Calculated properties

Crystal	Space group	System	Theory	Remark	Result
amorphous ternary oxide containing gallium and zinc in a mole ratio of 2 to 1	-	Ga atom (bonded to 4 O and 1 H; to 4 O without the defect; 1.82 Å from the defect) at an O vacancy with one H 2.3 Å away (charge -1; as H on metal; the missing O was bonded to 2 Ga and 1 Zn; the metals nearest to the vacant site are Zn at 1.2 Å, Ga at 1.7 Å, Ga at 2.5 Å, Ga at 3.0 Å and Ga at 3.1 Å)	r²SCAN	not checked against measurements; a learned potential made the glass; metals trap two of the electrons; without the cell's charged background, about 0.2 eV higher per unit of positive charge; with the core hole its sign may differ	initial-state Ga 1s binding-energy shift (relative to its element's mean in the defect-free film) -0.18 eV; initial-state Ga 1s binding-energy shift (relative to the same atom without the defect) -0.09 eV
alpha-quartz silicon dioxide	P3<sub>2</sub>21	tin–sulfur complex (Sn<sub>Si</sub>–S<sub>O</sub>), charge +3, spin 1/2, about C1 symmetry, nucleus: O with 1 S at 1.55 Å and 1 Si at 1.75 Å, 1.55 Å from the atom with the most spin	HSE	-	isotropic ¹⁷O hyperfine coupling a -18.2 MHz; axial ¹⁷O hyperfine coupling b (A∥ = a + 2b) -25.7 MHz; quadrupole coupling eQVzz/h of ¹⁷O -8.19 MHz; field-gradient asymmetry η 0.38; net spin on the atom (in its Voronoi cell) 0.141 electrons; net s spin on the atom (in its PAW sphere) 0.003 electrons
the reaction CH3CH2CHC* → CH3CHCHC* + H* on Rh(100)	-	-	optB88-vdW//rev-vdW-DF2	the same calculation in rev-vdW-DF2 missed its lab check	activation barrier from the adsorbed reactant 0.55 eV
bare rutile SnO2(110)	-	ordered monolayer of the carboxylic acid C9H18O2 (R-COOH → RCOO* + H*, R = octyl, H* on a surface anion), 4.66 molecules per nm², 2 per cell	BEEF-vdW on rev-vdW-DF2 geometries	this kind of calculation missed its lab check; sensitive to the slab's thickness; such changes were mostly too negative; not every molecule is bonded to the surface; protons moved, so the layer isn't quite the equation's product	change in work function on coating (the step in the vacuum level, with no band bending) -2.11 eV
non-crystalline HfO<sub>2</sub> on top of a single MoS<sub>2</sub> monolayer	-	S atom (bonded to 3 Hf at 2.48 to 3.02 Å; 0.6 Å from the defect's centre; 0.5 Å into the amorphous HfO2 from the interface) at an O vacancy (charge 0; 1.1 Å into the amorphous HfO2 from the interface) in a stack	r2SCAN ΔSCF on HSE06+D3(BJ) geometries	atoms' shifts narrowly missed their lab check; one small model of the interface; includes a wider rearrangement of the stack; atoms move off their sites; includes this model's interface dipole	core-level S 2p binding-energy shift (relative to the mean line inside the monolayer MoS2 without the defect) -2.23 eV
transition state of the gas-phase protolysis Mo((CH3)3CN)2(N(CH3)2)2 + H2O2 → Mo((CH3)3CN)2(N(CH3)2)(OOH) + HN(CH3)2	-	on the singlet potential energy surface	ωB97X-D3(BJ)	-	H-N distance (forming bond) 1.34 Å; H-N Mayer bond order (forming bond) 0.36
Si(100)-(2×1), with one Cl on each dimer atom	-	etch step (*Si)2SnCl2 + Cl2(g) → (*Si)SnCl3 + *SiCl (Cl2 breaking the Sn-Si back bond; once the site has reacted with 1 Cl2; Sn in place of the reacting Si atom), 1.18 nm² cell	r2SCAN+rVV10	includes the strain of a crowded layer; other bonds change too	zero-point correction to the reaction energy (from the separated reactants to the product) 0.04 eV
perovskite SrZrO<sub>3</sub> with 1 Zr replaced by Al and 1 O by F in a supercell of 8 formula units	-	most favorable arrangement found, cell and ions relaxed, space group P1, referred to pseudo-cubic axes a ≤ b ≤ c	PBEsol on r2SCAN+rVV10 geometries	not checked against measurements	mean Born effective charge of F along a -1.33 e; mean Born effective charge of F along b -1.29 e; mean Born effective charge of F along c -2.14 e
wurtzite beryllia	P6<sub>3</sub>mc	lithium-for-beryllium substitution (Li<sub>Be</sub>), total magnetization (μB): 1 for q = 0, 0 for q = -1	DD-r2SCAN	from an extrapolated curve; such barriers missed their lab check, and real ones can be far lower	classical capture barrier from the configuration-coordinate curves (hole capture at charge -1) 0.09 eV
H interstitial in the interfacial region of HfO<sub>2</sub> on In-terminated (001) InAs	-	7.1 Å into the InAs from interface 2, the lower cation-terminated (001) face of InAs against HfO2, bonded to 1 As at charge +1, bonded to 1 In at charge -1, Fermi level at the VBM of InAs, against H2 molecules	HISS	one site in one model; not checked against measurements	formation energy (charge 0) 1.88 eV
bare Ru(0001)	-	band of the umbrella of CH3 bonded to three Ru (one mode per cell) at the reacting site after the step NMe2* → NMe* + CH3* (earlier: NMe2 is adsorbed alone), 1.0 nm² cell	r2SCAN+rVV10	such values missed their lab check in r2SCAN+rVV10; the product may have lower forms	harmonic wavenumber 1183 cm-1; harmonic wavenumber with D in place of H 890 cm-1
interstitial H near the interface of SiO2 on relaxed Si0.25Ge0.75(001)	-	on the a-SiO<sub>2</sub> side, 1.5 Å from interface 2, bonds: 1 O at charge +1, 1 Si at charge -1	HSE	one site in one model; the H stays a proton, with its electrons on the stack's own atoms; this method missed its lab check	transition level above valence band of Si0.25Ge0.75 (+1/0) 0.34 eV; transition level below conduction band of Si0.25Ge0.75 (+1/0) 0.49 eV; transition level above valence band of amorphous SiO2 (+1/0) 4.72 eV; transition level below conduction band of amorphous SiO2 (+1/0) 2.75 eV
O vacancy near the amorphous ZrO<sub>2</sub>/amorphous Al<sub>2</sub>O<sub>3</sub> interface	-	a-Al<sub>2</sub>O<sub>3</sub> side, 5.2 Å from interface 1, site with 3 Al nearest neighbors	HSE	one site in one model	net spin moment (charge state +1) 1 μB; shortest distance across the vacancy, Al-Al (charge state +1) 3.12 Å; largest Hirshfeld spin of one atom, on Al (charge state +1) 0.32 μB
ZnS	P63mc	wurtzite structure, in tension along [0001], other stresses relaxed	HSE06 on r2SCAN geometries	on a coarse k-mesh that may miss the band edges	band gap (at r2SCAN's highest stress) 2.38 eV
amorphous ternary oxide containing indium and zinc in a mole ratio of 1 to 5	-	Zn atom (bonded to 4 O; 3.11 Å from the defect) at an O vacancy with one H 2.7 Å away (charge -1; as H on metal; the missing O was bonded to 4 Zn; the metals nearest to the vacant site are Zn at 1.6 Å, Zn at 1.7 Å, Zn at 1.7 Å, Zn at 2.8 Å and Zn at 3.1 Å)	r²SCAN	such values missed their lab check; a learned potential made the glass; metals trap two of the electrons, and in HSE06 such forms are almost never as stable as charge +1	quadrupole coupling C_Q of ⁶⁷Zn 14.0 MHz; field-gradient asymmetry η 0.44
thermal ALD of W on W(110) using WO<sub>2</sub>Cl<sub>2</sub> followed by AlH<sub>3</sub>(N(CH<sub>3</sub>)<sub>3</sub>)	-	doses: 10 Pa for 2 s then 100 Pa for 10 s, with 5 s purges	a mean-field microkinetic model on r2SCAN+rVV10//rev-vdW-DF2 (worse than guessing on published processes)	this model missed its lab check; saturation is unsure, as dense layers rebuild the surface; no growth of W, with solid Al2O3 favoured; that may be false, as this functional puts deposition too far uphill; not yet steady	net W growth per cycle (100 °C) 0.010 atoms/nm²